First-principles data

At the r²SCAN level, TiAg<sub>2</sub>Al (space group Fm-3m, no. 225) shows a volume of 16 Å³/atom.
At the rev-vdW-DF2 level, HfTiIr4Zn2 (space group I-4m2) shows a density of states within about 0.4 eV of the Fermi level of 0.428 states/eV per atom.
According to r²SCAN, CSi<sub>7</sub> (space group P-4m2, no. 115) has a lowest optical phonon at the zone centre (negative if imaginary) of 126.1 cm⁻¹.
At the r²SCAN level, TiSi<sub>3</sub>NbC<sub>5</sub> (space group P3m1, no. 156) (ε_[0001] = +1%, uniaxial) shows a lattice constant a of 3.176 Å, a lattice constant c of 13.44 Å, a density of 4.030 g/cm³, a mean distance to the nearest neighbour of 1.938 Å, a shortest distance from Nb to its first shell of neighbours of 2.023 Å and a longest distance from Nb to its first shell of neighbours of 2.187 Å.
At the BEEF-vdW level, Ti<sub>3</sub>Co<sub>4</sub> (space group I4/mmm, no. 139) shows a density of states within about 0.2 eV of the Fermi level of 1.058 states/eV per atom, a spin polarisation near the Fermi level of -41.67 % and a largest spin moment on one atom of 1.382 μB.
At the SevenNet-l3i5 (machine-learned potential) level, NaAlSiO4 (space group I-4) (remark: without LO-TO splitting) shows a highest zone-center phonon of 940 cm-1.
According to r²SCAN+D3(BJ), ordered HfSTe<sub>0.5</sub>Se<sub>0.5</sub> (space group Pmc2<sub>1</sub>, no. 26) (remark: doubtful: the gap is so narrow that the bands may be crossed or inverted) has a calculated band gap of 0.1 eV.
At the rSCAN level, Nb<sub>2</sub>CN (space group P-3m1, no. 164) shows a density of states within about 0.4 eV of the Fermi level of 0.376 states/eV per atom.
According to N12, Hf5S3Se6Te (space group P3m1) (remark: doubtful: it includes the strain energy of another functional's geometry) has a formation energy of -1.3 eV/atom.
According to r²SCAN, Ba<sub>2</sub>FeTaO<sub>6</sub> (space group Fm-3m, no. 225) (P4/mmm configuration, 100% heteroatomic pairs) (remark: not the ground state) has a formation energy of -3.0 eV/atom.
At the PET-OMAD-S (machine-learned potential) level, rhombohedral Lu<sub>6</sub>MoO<sub>12</sub> shows a bulk modulus of 113 GPa.
At the r²SCAN level, Ca<sub>3</sub>Al<sub>3</sub>Sn<sub>2</sub>VO<sub>14</sub> (space group P321, no. 150) shows a lattice constant a of 8.171 Å, a lattice constant c of 4.954 Å, a density of 4.136 g/cm³ and a mean distance to the nearest neighbour of 1.892 Å.
According to r²SCAN, La<sub>2</sub>AgHg (space group Fm-3m, no. 225) has a bulk modulus of 55 GPa.
At the r²SCAN level, VCuTe<sub>2</sub> (space group P2<sub>1</sub>/m, no. 11) (parallel (FM) spin order) shows a magnetic moment of 0.5 μB/atom.
According to MVS, Te2I (space group C2/m) has a calculated band gap of 1.1 eV. Measurements on Te2I (phase not stated) find a band gap of 0.69 eV (single crystal, thermal gap from conductivity, electrical conductivity vs temperature).
According to PBEsol, Ra2LaOsO6 (space group Fm-3m) has a reflectance at 589 nm of 19.77 %, a refractive index at 589 nm of 2.600, an extinction coefficient at 589 nm of 0.047, a refractive index at 193 nm of 2.866 and an extinction coefficient at 193 nm of 1.538.
At the PET-MAD-S 1.6 (machine-learned potential) level, Pb<sub>4</sub>HgTe<sub>5</sub> (space group I4/mmm, no. 139) ((001) plane strained biaxially by +1%) shows a volume of 35 Å³/atom.
At the B3PW91 level, ScB<sub>3</sub>N<sub>4</sub> (space group Amm2, no. 38) (atomic ordering with Ima2 symmetry) (remark: doubtful: it includes the strain energy of another functional's geometry) shows an energy relative to the P-43m order of -225.2 meV/atom.
According to rVV10, C<sub>5</sub>H<sub>5</sub>NO<sub>3</sub> (space group Pnma, no. 62) (external pressure of 4 GPa) has a lowest optical phonon at the zone centre (negative if imaginary) of -32.74 cm⁻¹.
According to HSE06+D3, C4O2Te4 (space group P21/c) has an electron effective mass of 1.81 m_e.
At the r²SCAN+D3(BJ) level, BiSBr (space group Pnma, no. 62) (same cell size and shape as BiSI) shows a mean distance to the nearest neighbour of 2.731 Å and a mean distance from the Br site to its 2 nearest neighbours of 3.024 Å.
According to PET-OMat-S (machine-learned potential), Hf<sub>2</sub>Ru<sub>3</sub>Ni<sub>4</sub> (space group C2/m, no. 12) has a lowest optical phonon at the zone centre (negative if imaginary) of 76.81 cm⁻¹.
At the PBEsol level, CoPtNi<sub>2</sub>Si<sub>4</sub> (space group Pm, no. 6) (ε_[100] = -1%, uniaxial) shows a volume of 12 Å³/atom.
According to AM05, BaHfS<sub>4</sub> (space group C2/c, no. 15) (remark: doubtful: it includes the strain energy of another functional's geometry) has a formation energy of -1.4 eV/atom.